First-principles data

Q: What does HSE06 give for the carbon–gallium complex (C(O)–Ga(In)) in c-In2O3 (most stable geometry for each charge state) (remark: the supercell may bias an open shell's anisotropy; not checked against measurements)?
A: The lower bound over defect orientations of the formation energy change per unit tensile biaxial strain in the (001) plane, charge +3, Fermi level at VBM is -247 meV/%, the biaxial strain coefficient of the defect formation energy ((001) plane, tensile positive), highest value over all orientations, charge state +3, Fermi energy at the valence-band edge is -34 meV/%, the rate of change of the formation energy with uniaxial-stress tensile strain along [110], q = +3, Fermi energy at the valence band edge, lowest value over orientations is -115 meV/% and the upper limit over orientations of the formation energy vs. tensile strain slope, uniaxial stress along [110], charge +3, Fermi energy at the valence band edge is 25 meV/%.